monoclinic hafnia, Hᵢ, charge 0, spin 1/2, about C1 symmetry, nucleus: O with 3 Hf at 2.05 to 2.14 Å and 1 H at 2.18 Å, 2.18 Å from the atom with the most spin | PBEsol on HSE06 geometries (remark: this charge is never the stable one) | a_iso(¹⁷O): -15.1 MHz | uniaxial hyperfine constant b of the oxygen-17 nucleus (A∥ = a + 2b): -4.55 MHz | C_Q(¹⁷O): -0.51 MHz | local spin population from Voronoi analysis: 0.028 electrons
alpha-quartz SiO2 (P3221), C on O's site next to interstitial Cu, charge 0, spin 1/2, about C1 symmetry, nucleus: O with 2 Si at 1.61 Å, 3.36 Å from the atom with the most spin | PBEsol on HSE06 geometries | a_iso(¹⁷O): -4.28 MHz | uniaxial hyperfine constant b of the oxygen-17 nucleus (A∥ = a + 2b): -0.95 MHz | C_Q(¹⁷O): -5.26 MHz | local spin population from Voronoi analysis: 0.011 electrons